| Crystal | Symmetry | System | Theory | Remark | Result |
|---|---|---|---|---|---|
| β-Si3N4(0001) surface with 6.0 NH2 and 6.0 NH groups per nm² | - | N atom (in C2H10HfN3; bonded to 2 H and Hf; one of 2 alike) of the adsorbed product of the step N-Hf(NH2)(NMe2)2* + NH3 → N-Hf(NH2)2(NMe2)* + HNMe2 (earlier: Hf(NMe2)4 binds at N-H and loses NMe2 as HNMe2, then NH3 replaces the grafted group's NMe2 with NH2, releasing HNMe2), coverage 0.67 per nm² | HSE06 ΔSCF on r2SCAN+rVV10 geometries | not checked against measurements; the product may have lower forms | N 1s binding energy shift relative to N bonded to 3 H in gas-phase NH3 -4.52 eV |
| gaseous (N,N'-diisopropylacetamidinato)copper dimer ([Cu(iPr-amd)]2) | - | N atom (bonded to 2 C and Cu; one of 4 alike), isolated molecule | r2SCAN on r2SCAN+rVV10 geometries | - | initial-state Bader charge of N (no core hole) -1.28 e; q_Bader(N) with the core hole (hole charge included) -1.19 e |
| a free-standing (001) film of 2 cation layers cut from monoclinic (P21/c) ZrO2 | - | in-plane lattice relaxed, with areas as cut, bare | HSE06 on r2SCAN+rVV10 geometries | not checked against measurements; the film left that phase as it relaxed, and what it became depends on the search | slab energy in excess of the bulk crystal divided by the total area of both surfaces 0.675 J/m2; energy with respect to the bulk monoclinic (P21/c) phase 565.7 meV per cation; unsigned vacuum potential jump ΔV_vac between opposite faces 0.00 eV |
| amorphous Al2O3 bearing 7.2 OH per nm², with adsorbed BF3 | - | coverage 0.90 per nm², intact | rev-vdW-DF2//r2SCAN+rVV10 | not checked against measurements; one small patch, and a learned potential made the glass; the surface is metastable, as it has a lower form; a bond of the surface opens | ΔE_ads (negative means binding) -1.49 eV |
| the reaction CHCCHCHC* → CCHCHC* + CH* on Ru(10-11) | - | - | RPBE//rev-vdW-DF2 | not checked against measurements | ΔE of reaction with adsorbates at infinite separation -0.92 eV |
| gaseous NiMe⁻ | - | triplet, anion of: methylnickel | ωB97X-D3(BJ) | a ground state's spin is unsure | Ni–C distance 1.990 Å |
| displacement of 2 H2O from [Ni(H2O)6]²⁺(aq) by C5HF6O2⁻(aq) to form [Ni(C5HF6O2)(H2O)4]⁺(aq) | - | ligand, in any protonation state: hexafluoroacetylacetonate | PBE0-D3(BJ)/SMD//B3LYP-D4 with no outer waters | the same calculation in ωB97M-V/SMD missed its lab check; the method's mean absolute error on like measurements is 8.8 log units | log10 of the stability constant at 25 °C 8.3 |
| the gas-phase ligand exchange InF3 + SiH3N(CH3)2 → In(N(CH3)2)F2 + SiH3F | - | - | ωB97X-D3(BJ) | - | first reactant's reacting In–F bond length 1.92 Å; In-F Mayer BO (reacting bond, reactant 1) 0.91; Hirshfeld stockholder charge of the first reactant's indium atom 0.99 e; second reactant's reacting Si–N bond length 1.72 Å; Si-N Mayer BO (reacting bond, reactant 2) 1.11; Hirshfeld charge on Si in the second reactant 0.34 e |
| amorphous HfO2 with 6.7 OH per nm² | - | reaction O-H* + AlMe2(OiPr) → O-AlMe(OiPr)* + CH4 (first ligand exchange), 1.19 nm² cell | HSE06-D3(BJ)//r2SCAN+rVV10 | r2SCAN+rVV10 missed its lab check on barriers; one patch of a glass that a learned potential made | barrier height referenced to the adsorbed state 0.92 eV; E_TS relative to separated reactants -1.75 eV; reverse activation barrier measured from the adsorbed final state 1.78 eV |
| sinoite (Si2ON2) | - | Cu on the Si site | HSE06 | - | r_min(Cu–O), charge state q = -2 1.85 Å; Cu displacement from the ideal lattice site, charge state -2 0.22 Å; r_min(Cu–N), charge state q = -3 1.94 Å; Cu displacement from the ideal lattice site, charge state -3 0.10 Å |
| amorphous In-Ga-Zn oxide (In:Ga:Zn = 1:3:6) | - | Ga atom (bonded to 4 O; 3.86 Å from the defect) at an O vacancy holding one H (charge +1; as H on metal; the missing O was bonded to 1 Ga and 3 Zn; nearest metals Ga at 1.7 Å, Zn at 2.1 Å, Zn at 2.4 Å, Zn at 2.8 Å and Zn at 3.3 Å) | HSE06 on r2SCAN geometries | such values missed their lab check; a learned potential made the glass | C_Q(⁷¹Ga) 16.5 MHz |
| the aqueous cleavage of the Ga-O bond of GaF2(H2O)-OGa(OH)2(H2O) (a cluster model of Ga2O3) by H3PO4 | - | 3 further explicit waters, etchant at 1 mol/L, a path on which the metal first binds the new group | r2SCAN-D4/SMD//B3LYP-D4 | this method missed its lab check; includes the metal's uptake of water; the metal may hold too few waters; forms with a further bridge, which can be much lower, were left out | free energy of the pre-reaction complex with respect to the isolated reactants at 25 °C -40.3 kJ mol⁻¹; G(TS1) − G(separated reactants) for Ga–O formation at 25 °C -11.5 kJ mol⁻¹; free-energy difference at 25 °C (first intermediate, with the bond intact and a non-water entering group attached to the metal, minus separated reactants) -45.5 kJ mol⁻¹; TS2 free energy vs. free reactants (3 H transfers, 25 °C) -42.2 kJ mol⁻¹; G_rel of intermediate 2 after coordination of a new non-water ligand to the metal and before bond cleavage (25 °C, reference: separated reactants) -66.3 kJ mol⁻¹; Gibbs free energy of TS3 (Ga-O bond cleavage) relative to the separated reactants at 25 °C -26.3 kJ mol⁻¹ |
| amorphous Al2SiO5 | - | one triplet O2 molecule, at one cell's lowest site, centred 2.39 Å from the nearest atom of the undisturbed glass, closest contact O to O 2.55 Å | r2SCAN on r2SCAN+rVV10 geometries | not checked against measurements; a learned potential made the glass; the search can miss sites where the gas takes an electron or reacts | incorporation energy E_inc (free-gas reference, negative means bound) 0.77 eV |
| wurtzite ZnO with La on 12.5% of the cation sites and compensating vacancies on 6.25% of the cation sites | - | stress-free, one quasi-random Zn39La6O48 cell | r2SCAN+rVV10 | the cell is held, and may deform if free | effective polar phonon wavenumber perpendicular to c 287 1/cm; effective polar phonon frequency along the c axis 308 1/cm |
| otherwise clean Si(001)-(2×1) surface | - | band of the antisymmetric Si-H stretch of SiH2 bonded to Ge and Si (one mode per cell) at the reacting site before the step SiH2* → SiH* + H* (bridging neighbouring atoms of two dimers in one row (Si and Ge)), 2.4 nm² cell | rev-vdW-DF2 | - | wave number (harmonic) 2105 1/cm |
| LaRuGe | P4/nmm | r2SCAN structure | PBEsol | - | ρ₀λ product along a (constant mean free path approximation) 17.8 ×10⁻¹⁶ Ω m²; ρ₀λ product along c (constant mean free path approximation) 13.2 ×10⁻¹⁶ Ω m²; constant-mean-free-path ρλ (harmonic mean over the three principal axes) 15.9 ×10⁻¹⁶ Ω m² |
| monoclinic InGaZnO4 | P2/m | Os on the Ga site, with its cations ordered, in its lowest form at each charge | HSE06 | not checked against measurements | (3+/2+) triple donor level above the valence band 1.06 eV; shift per unit pressure of the (+3/+2) defect level measured from the valence band edge, E_T − E_V -37 meV/GPa; pressure coefficient of E_C − ε(+3/+2) 60 meV/GPa |
| gas-phase dissociation ZrCl3(Me-amd)⁻ → ZrCl3 + Me-amd⁻ | - | Me-amd: N,N'-dimethylacetamidinato | ωB97M-V//ωB97X-D3(BJ) | not checked against measurements | ΔE_diss(0 K) 3.92 eV |
| zinc-blende GeSi | F-43m | Ta on Si's site, ordered model, charge +1, Ta relaxed off the site, like an interstitial beside a vacancy, no free-carrier scattering, 1e20 defects/cm³ | HSE06 (partly with r2SCAN force constants) + T-matrix and Boltzmann transport | the same calculation in r2SCAN missed its lab check on dopants that give free carriers; from a small supercell, whose images affect the defect strongly; the real, disordered material conducts heat much less well | mean inverse phonon lifetime at 0.5 THz from the defect mass difference alone 0.045 ns⁻¹; mean inverse phonon lifetime at 1 THz from the defect mass difference alone 0.97 ns⁻¹; mean inverse phonon lifetime at 1.5 THz from the defect mass difference alone 9.7 ns⁻¹; mean inverse phonon lifetime at 2 THz from the defect mass difference alone 130 ns⁻¹; mean inverse phonon lifetime at 3 THz from the defect mass difference alone 56 ns⁻¹; mean inverse phonon lifetime at 4 THz from the defect mass difference alone 36 ns⁻¹ |
| surface step Ta(CH3)3Cl2* + Al(CH3)3* → Al(CH3)3Cl* + Ta(CH3)3Cl* on the aluminum-terminated (110) face of Al3Ta | - | - | harmonic transition-state theory on optB88-vdW//rev-vdW-DF2 | the same calculation in rev-vdW-DF2 missed its lab check on barriers; DFT didn't follow the whole path | 300 °C reverse rate constant per site at unit coverages, log10(k/s⁻¹) -2.5 |
| a-InGaZnO (In:Ga:Zn = 3:1:1) | - | 12 O atoms (those within 4 Å of the defect) at an O vacancy (charge +2; the missing O was bonded to 2 In and 2 Zn; nearest metals Zn at 2.2 Å, In at 2.4 Å, In at 2.5 Å, Zn at 2.7 Å and Ga at 3.4 Å) | r²SCAN | not checked against measurements; a learned potential made the glass; without the cell's charged background, about 0.2 eV higher per unit of positive charge | average initial-state O 1s core-level binding energy shift relative to the same atoms in the defect-free structure 0.22 eV |
| diamond-cubic Ge | Fd-3m | B at an interstitial site, with the pure elements as reservoirs | r2SCAN with HSE06 band edges | an unsure finite-size correction; a lower state may be missing; the guest may have taken a host atom's site; not checked against measurements | defect formation energy with E_F halfway between the VBM and CBM 4.19 eV; favored charge state for the Fermi level at the gap center 1 e |
| CH3 on an otherwise clean Cu(111) surface | - | coverage 1.14 per nm², intact | r2SCAN+rVV10 | this method missed its lab check | ΔE_ads (negative means binding) -1.68 eV |
| amorphous SiO2 with 4.1 OH per nm² | - | etch step (*O)3SiF + MeOH(g) → (*O)2SiF(OCH3) + *OH (MeOH breaking the Si-O back bond), at the Si that starts bonded to F at 1.58, O at 1.60, O at 1.61 and O at 1.63 Å, whose 1.63 Å bond breaks, 1.45 nm² cell | HSE06-D3(BJ)//r2SCAN+rVV10 | not checked against measurements; one patch of a glass that a learned potential made; one site of one small amorphous model; the reference surface relaxed to a lower form; the surface is metastable, as it has a lower form | energy of adsorption before reaction (negative = favourable) -0.61 eV; energy change on forming the product from the separated reactants -1.12 eV |
| C2H5 adlayer on the Al-terminated RuAl(100) surface | - | 1.07 nm² cell | rev-vdW-DF2 | not checked against measurements | ΔE_f per adsorbate at 8.4 nm^-2 vs. CH4(g) and H2(g), mean 1.33 eV; ΔE_f per adsorbate at 9.3 nm^-2 vs. CH4(g) and H2(g), mean 1.57 eV |
| amorphous Hf2Si2O5N2 | - | reaction Hf-N + HF → Hf-F + H-N of one molecule with one Hf-N bond, at one 2.21 Å bond picked for a low transition state, with the attacked Hf bonded to 3 O and 4 N, and the leaving N to 2 Si and 2 Hf at angles of 94°, 94° and 142° to the bond | r2SCAN+rVV10 | this method missed its lab check on reaction energies; a learned potential made the glass; other bonds change too; the search is unsure in glasses with a metal; the molecule splits at another bond first; the attacked bond doesn't fully break | reaction energy ΔE referenced to the isolated molecule and the bare glass, negative if favorable -1.43 eV |
| a-InGaZnO (In:Ga:Zn = 1:1:4) | - | H atom (of a hydroxyl; nearest O at 1.009 and 1.59 Å; its O has Zn at 2.02 Å (which has 4 O), In at 2.10 Å (4 O), Zn at 2.34 Å (5 O)) at interstitial H (charge -1; as a hydroxyl; nearest metals In at 2.5 Å, Zn at 2.7 Å, Zn at 2.7 Å, Zn at 2.7 Å and Zn at 2.7 Å) | LAK on r2SCAN geometries | such values missed their lab check, which had only other elements; a learned potential made the glass; metals trap two of the electrons, and in HSE06 such forms are almost never as stable as charge +1; includes a lasting rearrangement of the glass | ²H quadrupole coupling constant C_Q 0.171 MHz; η (EFG) 0.09 |
| oxygen-deficient antipolar Pbca Hf0.5Zr0.5O2 with cation fractions of 3.12% Al and 3.12% Y compensated by vacancies at 1.56% of the oxygen positions | - | stress-free, one quasi-random Hf15Zr15AlYO63 cell | PBEsol | not checked against measurements | energy relative to the polar orthorhombic Pca2_1 phase -14.0 meV per formula unit |
| otherwise clean Si(001)-2×1 in which the first atom's dimer partner is one Ga atom | - | reaction H* + H* → H2(g) (recombinative desorption) at neighbouring atoms of two dimers in one row (Si-H and Si-H), 2.36 nm² cell | transition-state theory on rev-vdW-DF2//r2SCAN+rVV10 | r2SCAN+rVV10 missed its lab check on barriers; a bare dimer is flat rather than buckled in some state | log10(k/s⁻¹) at 400 °C -0.5; log10(k/s⁻¹) at 600 °C 2.9; log10(k/s⁻¹) at 800 °C 5.0; log10(k/s⁻¹) at 1000 °C 6.4 |
| clean TiN(100) surface | - | ordered monolayer of the phosphonic acid C12H11O3P (R-PO(OH)2 → RPO3H* + ½ H2, R = biphenyl-4-yl), 3.2 molecules per nm², 2 per cell | optB88-vdW on rev-vdW-DF2 geometries | not checked against measurements; noisy by about 0.05 eV | work function of the bare surface 3.19 eV |
| the Ta-terminated rock-salt TaN(111) / fcc Rh(111) junction | - | listed from the bottom up, matched at 3:4 surface cells, strained by up to 0.1%, each crystal's close-packed rows turned from the last one's by 30° | r²SCAN | an idealized interface | net Bader charge per unit area on the bottom TaN layer 6.9 e/nm²; Bader charge per area on the upper Rh (positive = electron loss) -6.9 e/nm² |
| indium gallium oxide (amorphous, 1 In per 1 Ga) | - | In atom (bonded to 6 O; 3.44 Å from the defect) at interstitial H (charge +1; as a hydroxyl; nearest metals Ga at 2.5 Å, Ga at 2.6 Å, In at 2.7 Å, In at 3.0 Å and In at 3.0 Å) | HSE06 on r2SCAN geometries | such values missed their lab check, which had only other elements; a learned potential made the glass | indium-115 quadrupolar coupling C_Q -117 MHz |